Computed values

| Formula | Symmetry | System | Theory | Electron affinity χ [eV] |
|---|---|---|---|---|
| ordered Ge0.5Si0.5C | Ama2 | (100) face, film thickness 5.3 Å | rMS-RPBEl | 4.42 |
| LiLa2O3H | Immm | (010) surface, 5.6 Å film | PBEsol | 1.95 |
| UNa4O5 | I4/m | (001) face, film thickness 4.6 Å | PBEsol+U | 1.42 |
| Bi2Sb2Se3Te3 | P2/m | two-dimensional structure, 1L | r²SCAN+D3(BJ) | 4.83 |
| GeBi2S4 | R-3m | two-dimensional structure, 1L | r2SCAN | 5.05 |
| ordered Cs0.4Li0.6At | C2/m | (010) face, film thickness 9.6 Å | HSEsol | 2.21 |
| ordered In0.5Ga0.5As | P-4m2 | (100) face, film thickness 14.5 Å | AM05 | 4.07 |
| ZnBeS2 | Pmn2_1 | (110) face, film thickness 9.7 Å | r2SCAN | 3.39 |
| Ag2SiAs2 | I-42d | (110) surface, 7.2 Å film | HSE06 | 3.80 |
| ZnCd3S3Te | Cm | (010) face, film thickness 6.2 Å | HSE06 | 3.53 |
| B2PAs | I-42d | (110) face, film thickness 6.6 Å | PBEsol | 5.05 |
| RhInF6 | C2/m | two-dimensional structure, 3-layer | HSE06+D3 | 5.03 |
| HgGeSe | P21/m | (010) surface, 4.0 Å film | HISS+SOC | 3.67 |
| ordered SnS0.5Te0.5 | Pmc2_1 | (010) face, film thickness 13.8 Å | LDA | 4.54 |
| Y2CI2 | R-3m | two-dimensional structure, 2-layer | vdW-DF2 | 4.81 |
| Cs3H2F | I4/mmm | (110) face, film thickness 12.2 Å | TM | 0.77 |